Computed values

Mn₃Al₂Ge (manganese aluminum germanide) (#65), face: (1 3 1) by DFT-r2SCAN => minimum surface energy among terminations of the (131) plane 0.99 J/m^2, work function Φ of the (131) surface (lowest-energy termination) 4.28 eV